{"compound": "tetragonal VHf₂NbO₈", "space_group": "I4̄, #82", "system": "at the lattice parameters of AlHf₂NbO₈", "method": "r2SCAN", "remark": "doubtful", "maximum spin magnetic moment on a single atom [Bohr magnetons]": 1.486}
{"compound": "hexagonal AgCuN", "space_group": "P6̄m2, #187", "method": "PET-OMAD-S (machine-learned potential)", "remark": "without LO-TO splitting", "highest-frequency Γ mode without LO–TO splitting [cm-1]": 538}